[hybrid DFT (HSE06)] oxygen vacancy with an added hydrogen atom near the interface of monoclinic HfO2(001) deposited on amorphous SiO2, interface 2, 0.8 Å deep in the monoclinic HfO2 (remark: one site in one model; includes a wider rearrangement of the stack; not checked against measurements): binding energy (positive if bound) relative to interstitial H 4.7 Å into the monoclinic HfO2 (Fermi level at the CBM of monoclinic HfO2) = 0.91 eV